Computed values

IS4Ti2Y(1 0 1) surface in P4/mmm (d_slab = 8.3 Å) was studied in DFT-r2SCAN (remark: doubtful: the cells may differ in a second way, such as a distortion that only some of them made, so their differences needn't come from the stated change), where its surface formation energy equals 0.12 J/m².
S substituting for Se (site 3 of 3) in WSe6ICl6 in P-1 (1 in 12) was studied in HSE06+D3(BJ), where its substitutional energy equals -0.09 eV.
Within SOGGA, a film, in (11-20) orientation, of NSnTi2 (thickness: approx. 8 Å, indexing: ordered cell) is found to have a DOS within ~0.2 eV of EF of 0.646 states/eV per atom.
CuLa8Sn2(0 1 0) surface in P-1 (d_slab = 6.4 Å) was studied in SG4, where its DOS within ~0.2 eV of EF equals 1.010 states/eV per atom.
Within DFT-PBEsol, BaGa4Pt2Rh in R-3m (remark: without LO-TO splitting) is found to have an ω_max(Γ) of 200 cm⁻¹.
A neutral Rh vacancy in Sr6RhPt in P-31c (32-atom cell) was studied in DFT-PBEsol, where its DOS within ~0.4 eV of EF equals 0.668 states/eV per atom.
Co5FePd in R3m was studied in DFT-PBEsol, where its DOS within ~0.2 eV of EF equals 1.075 states/eV per atom, its spin polarization ratio near the Fermi energy equals -64.37 % and its largest single-site spin moment (m_max) equals 2.450 μ_B.
NaO2S(0 0 1) surface in P2/c (d_slab = 14.4 Å) was studied in DFT-r2SCAN (remark: doubtful: it includes the strain energy of another functional's geometry), where its surface formation energy equals 0.52 J/m².
A neutral N-on-C antisite in Mg2Zr4CN in P-3m1 (32-atom cell, from the pure elements) was studied in DFT-PBEsol, where its ΔEf equals -2.07 eV.
A neutral vacancy on the Sb sublattice in Ba3FeO6Sb2 in P-3m1 (36-atom cell, chemical potentials of the pure elements) was studied in DFT-HSE06 (remark: not the ground state; doubtful: it includes the strain energy of another functional's geometry), where its ΔEf equals 0.08 eV.
The (11-20) surface of In4AlAs3Sb2 in R3m (6.5 Å film) was studied in DFT-PBEsol, where its conduction band minimum below the vacuum level equals 4.62 eV.
Within DFT-r2SCAN, Cd replacing B in BC4CsN4 in C2/c (1-in-4 replacement) is found to have a substitutional energy of 5.18 eV.